TiV5Ir2 (P-4m2, No. 115) was studied in DFT (r2SCAN), where its C_abs/V of a small sphere in water (400–700 nm) equals 10 μm²/μm³ and its C_abs/V of a small sphere in water (700–1350 nm) equals 2.7 μm²/μm³.
Within DFT (r2SCAN), Sc2IrGa3 (Fmmm) is found to have a free-carrier plasma energy without interband screening of 3.86 eV, a minimum unscreened plasma energy over polarizations of 3.30 eV, an energy of the lowest plasmon mode of 14.23 eV, a solar absorptance of an opaque sample of 44 %, a T_lum (film thickness 10 nm) of 21 % and a width of the hyperbolic region of 0.00 eV.